We ran r2SCAN+rVV10 on the reaction O-[C3H9Si]* + MoO2Cl2 → O-MoO2Cl* + [C3H9Si]Cl at a full inhibitor layer of hexamethyldisilazane (bound by SiMe3(NHSiMe3) + H* → SiC3H9* + SiC3H11N; 2.8 per nm²), less one molecule per cell, on amorphous SiO₂ surface bearing 4.1 OH groups per nm² (1.45 nm² periodic slab model) (remark: one patch of a glass that a learned potential made; the slab has a lower form) and found that its reacting Si-Cl distance at the transition state is 2.52 Å, its reacting Mo-O distance at the transition state is 2.10 Å, its reacting Si-O distance at the transition state is 2.15 Å and its reacting Mo-Cl distance at the transition state is 2.47 Å.